Computed values

Formula	System	Theory	Work function [eV]
(2×2) oxygen-covered Ru(0001) surface (¼ ML in threefold hcp sites)	full inhibitor layer of butanethiol (bound by BuSH → C4H9S* + ½ H2), 1.76 nm² supercell, coverage of 5.7 molecules/nm²	r2SCAN+rVV10	3.22